Crystal & Space group & System & Method & Remark & Result \\
\hline
CeIrAlH2 & P63/mmc & - & DFT (r2SCAN) & - & density of states within about 0.4 eV of the Fermi level 0.639 states/eV per atom; spin polarisation near the Fermi level 42.49 %; largest spin moment on one atom 0.878 μB \\
monoclinic IrCo2Mn3Si6 & C2/m & - & optB88-vdW & doubtful: it includes the strain energy of another functional's geometry & formation energy -0.29 eV/atom \\
monoclinic ordered Mg0.5Cd0.25Zn0.25Se(0 1 0) slab & Cm & 6.3 Å film & DFT (LDA) & doubtful: it includes the strain energy of another functional's geometry & surface energy 0.54 J/m2 \\
orthorhombic Pd3Ru3Ta2 & Pmmm & In_Pd (next to 2 Pd, 6 Ru and 4 Ta), 1 in 12 & DFT (r2SCAN) & - & substitution energy 0.33 eV \\
triclinic W2CuCaO8 & P-1 & F_O (site 4 of 4), 1 in 32 & r²SCAN+D3(BJ) & - & net spin moment of the cell 3 μB; largest spin moment on one atom 0.558 μB \\
monoclinic Ni2CoPtB4 & Pm & - & DFT (PBEsol) & - & volume 8.5 Å³/atom \\
rhombohedral CrSrF6(11-20) slab & R-3m & 7.1 Å film & hybrid DFT (HSE06) & doubtful: this k-mesh is coarse for a metal & electron affinity 6.73 eV \\
rhombohedral NiRuMo2Si2 & R3m & neutral v_Ru, 24-atom cell & DFT (r2SCAN) & - & mean outward shift of the defect site's first shell of neighbours -0.259 Å; largest shift of a host atom 1.124 Å \\
Ru2IrO6 & - & (0001) film, about 8 Å thick ({111} on the underlying cubic axes), with S for the outermost O & DFT (PBEsol) & - & work function 5.04 eV \\
cubic ScY3O & Pm-3m & neutral Sc_i, 35-atom cell, from the pure elements & r²SCAN+SOC & doubtful: it includes the strain energy of another functional's geometry & formation energy 3.24 eV \\
KZnP & P63/mmc & (11-20) surface, 10.1 Å film & DFT (LDA) & - & surface energy 0.72 J/m2 \\
orthorhombic Rh3Zr2Hf(0 1 0) slab & Immm & 8.7 Å film & r²SCAN+SOC & - & density of states within about 0.2 eV of the Fermi level 0.773 states/eV per atom \\